Compound  Space group  Theory  Remark  Formation energy [eV/atom]
MgPdGa  I4mm  MACE-MPA-0 (machine-learned potential)  -  -0.57
Ag4Sn  I4/m  r2SCAN+D3(BJ)+SOC  doubtful: it includes the strain energy of another functional's geometry  0.02
BaSrGe3  Cmcm  PBEsol  -  -0.59
SrY$_3$Au$_4$Al$_4$  Pm, monoclinic  PBEsol  -  -0.77
YZr$_2$N$_3$  P-3m1, trigonal  HSE06  doubtful: it includes the strain energy of another functional's geometry  -1.85
CdGePAs  I2$_1$2$_1$2$_1$, orthorhombic  HSE06  -  -0.16
Ba2Mg2Ga  C2/c  SevenNet-0 (machine-learned potential)  -  -0.23
Ba$_2$CN$_2$I$_2$  C2/m, monoclinic  r2SCAN  -  -1.52
Na2InGaS4  I-4  PBEsol  -  -0.91
LaRuSn  C2/m, monoclinic  r2SCAN+SOC  doubtful: it includes the strain energy of another functional's geometry  -0.63
PdAgSn$_4$  P4/mmm, tetragonal  HSE06  doubtful: it includes the strain energy of another functional's geometry  -0.16
ZrVTe4  P2/m  HSE06+D3(BJ)  doubtful: it includes the strain energy of another functional's geometry  -0.74
Ca$_2$PtRhSi$_2$  P2$_1$/m, monoclinic  r2SCAN  -  -0.86
Rb$_2$PdH$_4$  I4/mmm, tetragonal  SevenNet-l3i5 (machine-learned potential)  -  -0.28
Sc$_2$CoAs  Amm2, orthorhombic  PET-OMat-S (machine-learned potential)  -  -0.80
La$_2$AgSi$_2$  C2/m, monoclinic  WC  -  -0.63